{"formula": "Ta6W5Al", "sg": "C2/m", "case": "neutral Ta vacancy (next to 1 Al, 6 Ta and 7 W), 24-atom cell", "xc": "r2SCAN", "DOS within ~0.4 eV of E_F [states/eV per atom]": 0.744}
{"formula": "Ni3Sb2As2", "sg": "P21/c", "xc": "BLYP", "DOS within ~0.4 eV of E_F [states/eV per atom]": 0.522}
{"formula": "MnAu2Al", "sg": "P6_3/mmc", "case": "neutral O interstitial, cell size N_atoms = 32", "xc": "r2SCAN", "DOS within ~0.4 eV of E_F [states/eV per atom]": 0.263, "degree of spin polarisation around E_F [%]": 4.91, "maximum spin magnetic moment on a single atom [Bohr magnetons]": 4.406}
{"formula": "Rh3In2S2", "sg": "R-3m", "xc": "mBEEF", "DOS within ~0.4 eV of E_F [states/eV per atom]": 0.421}